First-principles data

strontium silicide (SrSi6) in Cmcm, orthorhombic | DFT (r2SCAN) | ε′(633 nm) 14 | ε″(633 nm) 10
intermetallic Mg6RhIn in R-3m, rhombohedral | DFT (r2SCAN) | ε′(633 nm) -16 | ε″(633 nm) 24
actinium aluminum silicide (Ac3Al4Si6) in P-3m1, trigonal | DFT (r2SCAN) | ε′(633 nm) 5.3 | ε″(633 nm) 14
intermetallic Mo2Pd3Pt in Pmm2, orthorhombic | DFT (r2SCAN) | ε′(633 nm) 4.7 | ε″(633 nm) 32